Simulation summary

| formula | space group | method | result |
|---|---|---|---|
| YCoSi | Pnma | DFT-r2SCAN | EFG tensor eigenvalue Vzz for Y 4.77 ×10²¹ V/m²; asymmetry parameter of the electric field gradient at Y 0.74; EFG tensor eigenvalue Vzz for Co 4.79 ×10²¹ V/m²; asymmetry parameter of the electric field gradient at Co 0.84; Co NQCC (absolute value) 48.6 MHz; highest pure quadrupole resonance frequency of cobalt 9.63 MHz |
| orthorhombic CoIr₃ | Imm2, No. 44 | DFT-r2SCAN | ρλ figure of merit along the worst transport axis 9.13 ×10⁻¹⁶ Ω m²; spin polarization of the current -1 % |
| triclinic BaAg(SO₄)₂ | P1̄, No. 2 | DFT-r2SCAN | average atomic basin volume of silver from Bader analysis 15.6 Å^3; average atomic basin volume of barium from Bader analysis 23.5 Å^3; average atomic basin volume of sulfur from Bader analysis 3.5 Å^3; average atomic basin volume of oxygen from Bader analysis 14.7 Å^3 |
| Pd8In2P | Immm | DFT-r2SCAN | Re εr at 633 nm wavelength -8.1; imaginary relative permittivity (2nk) at 633 nm 18 |